Calculated properties

Compound  Symmetry  Case  Method  Remark  Result
NbAu4  I4/mmm  -  r²SCAN+SOC  -  density of states within about 0.2 eV of the Fermi level 0.478 states/eV per atom
(0 1 0)-oriented monoclinic Cs2HfCl4Br2 surface  C2/m, monoclinic  14.7 Å thick  HSE06  -  calculated smallest direct gap 4.953 eV
monoclinic Si2GeO6  C2, monoclinic  -  HSEsol  doubtful: it includes the strain energy of another functional's geometry  energy of mixing from SiO2 and GeO2 in the P3221 structure 7.250 meV/atom
SrRu4Sb12  Im-3  As substituting for Sb, 1 in 24  HSE06  -  density of states within about 0.4 eV of the Fermi level 0.468 states/eV per atom